r2SCAN+rVV10 predicts that an individual N atom on a suspended, defect-free single-layer h-BN membrane (atom at the site where it lands) has a maximum guest harmonic frequency in the rigid-sheet approximation of 681 cm^-1, a 2nd highest harmonic vibrational frequency of the guest (sheet fixed) of 493 cm^-1 and a 3rd largest harmonic wavenumber from the guest-only partial Hessian (sheet fixed) of 307 cm^-1.
r2SCAN+rVV10 predicts that one H2O molecule on free-standing pristine hexagonal bilayer SiO2 (at the transition state for passing through) has a 7th highest harmonic vibrational frequency of the guest with the sheet fixed of 268 cm^-1, a 8th highest harmonic vibrational frequency of the guest with the sheet fixed of 258 cm^-1 and an imag. freq. along the path (fixed sheet) of 115 cm^-1.
r2SCAN+rVV10 gives one H atom on free-standing monolayer h-BN with a four-atom hole (one N and its three neighbours) whose 6 rim atoms are replaced by O (where it lands) (remark: within the noise) a maximum guest harmonic frequency in the rigid-sheet approximation of 146 cm^-1, a 2nd highest harmonic vibrational frequency of the guest (sheet fixed) of 81 cm^-1 and a harmonic wavenumber of the guest with the sheet held still (3rd highest mode, negative if imaginary) of -107 cm-1.
r2SCAN+rVV10 gives a lone H₂O molecule on substrate-free graphene with a C6 ring vacancy whose 6 perimeter carbon sites are occupied by nitrogen (at the TS for diffusion through the layer) a 7th highest harmonic vibrational frequency of the guest with the sheet fixed of 223 cm^-1, a 8th highest harmonic vibrational frequency of the guest with the sheet fixed of 210 cm^-1 and an imag. freq. along the path (fixed sheet) of 110 cm^-1.